Simulation summary

r2SCAN+D3(BJ) gives YSbOS2 (P4/nmm) (keeping the BiSbOS2 lattice) an average nearest-neighbor distance ⟨d_NN⟩ of 2.410 Å and a mean Y-site bond distance (CN = 4) of 2.244 Å.